DFT results

Formula; Space group; Case; Theory; Theoretical band-gap energy [eV]; experiment
InGa2P2As; #119; -; HSE06@PBE; 1.56; -
MgZn2S2Se; #156; pressure: 2 GPa; HSE06@PBE; 2.83; -
InGaAl2Sb4 (indium gallium aluminum antimonide); #115; -; GW (G0W0@PBE); 0.83; -
SiO2; #46; ε_biax = +2.25% in the (100) plane, all other strains zero; DFT-PBEsol; 5.65; unstrained SiO2 (quartz, P3121): band gap 9.0 eV (approximate)
InSb (indium antimonide); -; +2.4% axial strain along [111] at fixed cross-section; RPBE; 0.00; unstrained InSb (sphalerite, F-43m): band gap 0.17 eV (300 K, direct)
Sr3Zr2O7 (strontium zirconium oxide); #139; in the Sr3Ti2O7 lattice; PBEsol+U; 3.38; -
Sr3Ni2O5 (strontium nickel oxide); #71; ε_biax = +2.4% in the (100) plane, all other strains zero; DFT-PBE; 0.00; -
Zr3Si3N8; #146; in the Zr3Ge3N8 lattice; HSE06@PBE; 3.01; -
rutile MoO2; #136; uniaxially strained by +1.2% along [001]; DFT-PBE; 0.00; -
TiMo3N4 (titanium molybdenum nitride); #10; -; DFT-PBE; 0.00; -
Ti4Nb2CN; P-3m1; -; r2SCAN+rVV10; 0.00; -
KLaZr2O6; I-42m; -; HSE06@PBE; 5.58; -
SnGeSi2O8; #150; 0% unlike-species pairs, P321 ordering; HSE06@PBE; 4.14; -
K3SbCl6; #225; -; rSCAN; 3.66; -
InSbTe3; Cc; -; DFT-PBE; 0.71; -
Cd3Zn5O8 (cadmium zinc oxide); #38; -; HSE06@PBE; 1.71; -